Calculated properties

When the reaction WCl5(g) + 5/3 (CH3)2NNH2(g) → W(s) + 5/3 CH3NCH2(g) + 5/6 N2(g) + 5 HCl(g) is calculated with CCSD(T) with measured sublimation enthalpies, the reaction enthalpy ΔH at T = 298 K is -0.16 eV.
We ran ωB97M(2) with measured sublimation enthalpies and rev-vdW-DF2's formation energy of the solid on the reaction ScCp2Cl(g) + 5/2 SiH2Cl2(g) → ScSi(s) + 3/2 SiCl4(g) + 2 CpH(g) + 3/2 H2(g) (remark: the same calculation in ωB97M-V missed its lab check) and found that its reaction enthalpy ΔH at T = 298 K is 1.79 eV.
When the reaction Ni(CH2CHCH2)Cp(g) + 8 NH3(g) → Ni(s) + 8 HCN(g) + 13 H2(g) is calculated with ωB97M-V with measured sublimation enthalpies (remark: this method missed its lab check), the reaction enthalpy ΔH at T = 298 K is 12.72 eV.
We ran CCSD(T) with measured sublimation enthalpies and rev-vdW-DF2's formation energy of the solid on the reaction Ti(C6H6)2(g) + 2 SiHCl3(g) + 4 H2(g) → TiSi2(s) + 4/3 C6H6(g) + 2 C2H4(g) + 6 HCl(g) and found that its reaction enthalpy ΔH at T = 298 K is 3.20 eV.
When the reaction CoCp(CO)2(g) + 2 SiH3CH3(g) → CoSi2(s) + CpH(g) + 2 CO(g) + 3/2 H2(g) + 2 CH4(g) is calculated with ωB97M-V with measured sublimation enthalpies and rev-vdW-DF2's formation energy of the solid (remark: this method missed its lab check), the reaction enthalpy ΔH at T = 298 K is -2.19 eV.
When the reaction Cu(P(CH3)3)Cp(g) + 25/2 O3(g) → Cu(s) + P(CH3)3(g) + 5 CO2(g) + 25/2 O2(g) + 5/2 H2O(g) is calculated with CCSD(T) with measured sublimation enthalpies, the reaction enthalpy ΔH at T = 298 K is -47.17 eV.
When the reaction Ru(dmpd)2(g) + 7/3 H2O(g) → Ru(s) + 11/6 Hdmpd(g) + 7/6 CO2(g) + 7/3 H2(g) (Hdmpd: 2,4-dimethyl-1,3-pentadiene, dmpd: 2,4-dimethylpentadienyl) is calculated with CCSD(T) with measured sublimation enthalpies, the reaction enthalpy ΔH at T = 298 K is 0.18 eV.
We ran ωB97M(2) with measured sublimation enthalpies on Mo(s) formation from Mo(C6H6)2(g) and 6 NH3(g) with 6 HCN(g) and 6 CH4(g) as by-products (remark: the same calculation in ωB97M-V missed its lab check) and found that its reaction enthalpy ΔH at T = 298 K is 3.40 eV.
When the reaction 5 Ti(CH3)2Cp2(g) + 9 SiH2I2(g) → Ti5Si3(s) + 10 CpH(g) + 6 SiHI3(g) + 5 C2H4(g) + 6 H2(g) is calculated with ωB97M(2) with measured sublimation enthalpies and rev-vdW-DF2's formation energy of the solid (remark: the same calculation in ωB97M-V missed its lab check), the reaction enthalpy ΔH at T = 298 K is 7.27 eV.
When the reaction Pt(CH3)2(cod)(g) + 10 HCOOH(g) → Pt(s) + 20 CO(g) + 19 H2(g) (cod: 1,5-cyclooctadiene) is calculated with ωB97M-V with measured sublimation enthalpies (remark: this method missed its lab check), the reaction enthalpy ΔH at T = 298 K is 15.73 eV.
We ran ωB97M-V with measured sublimation enthalpies on the reaction Co(Me-amd)2(g) + 4 O2(g) → Co(s) + 4 CO2(g) + 4 HCN(g) + 7 H2(g) (Me-amd: N,N'-dimethylacetamidinate) (remark: this method missed its lab check) and found that its reaction enthalpy ΔH at T = 298 K is -11.47 eV.
When the reaction 2 Ni(acac)2(g) + 13/2 [AlH(CH3)2]2(g) → Ni2Al3(s) + 4 Al(acac)(CH3)2(g) + 6 Al(CH3)3(g) + 13/2 H2(g) (acac: acetylacetonate) is calculated with ωB97M-V with measured sublimation enthalpies and rev-vdW-DF2's formation energy of the solid (remark: this method missed its lab check), the reaction enthalpy ΔH at T = 298 K is -8.92 eV.
We ran CCSD(T) with measured sublimation enthalpies on the reaction Rh(MeCp)(chd)(g) + 33/2 O3(g) → Rh(s) + C6H6(g) + 6 CO2(g) + 33/2 O2(g) + 9/2 H2O(g) (chd: 1,3-cyclohexadiene) and found that its reaction enthalpy ΔH at T = 298 K is -62.54 eV.
We ran ωB97M-V with measured sublimation enthalpies and rev-vdW-DF2's formation energy of the solid on the reaction NiCp(NO)(g) + 2 SiH3N(CH3)2(g) → NiSi2(s) + 2 CH3NCH2(g) + 3/2 C2H2(g) + HCN(g) + CO(g) + 9/2 H2(g) (remark: this method missed its lab check) and found that its reaction enthalpy ΔH at T = 298 K is 2.59 eV.
When Mo5Si3 deposition via 5 MoI4(g) + 8 SiH3CH3(g) → Mo5Si3(s) + 5 SiI4(g) + 8 H2(g) + 8 CH4(g) is calculated with ωB97M-V with measured sublimation enthalpies and rev-vdW-DF2's formation energy of the solid (remark: this method missed its lab check), the reaction enthalpy ΔH at T = 298 K is -19.17 eV.
We ran ωB97M(2) with measured sublimation enthalpies and rev-vdW-DF2's formation energy of the solid on the reaction 3/2 [RhCl3]2(g) + 7/2 Si2H6(g) → Rh3Si4(s) + 3 SiHCl3(g) + 9 H2(g) (remark: the same calculation in ωB97M-V missed its lab check) and found that its reaction enthalpy ΔH at T = 298 K is -20.30 eV.